Simulation summary

formula; case; theory; remark; Rice-Wang change in work of separation per solute atom, solute at its most stable site on either fracture surface (negative if embrittling) [eV]
Be segregated at the Σ5 (210)[001] symmetric tilt grain boundary in bcc Mo; one solute atom per 0.89 nm²; RPBE; only its sign in r2SCAN was checked against measurements; 0.11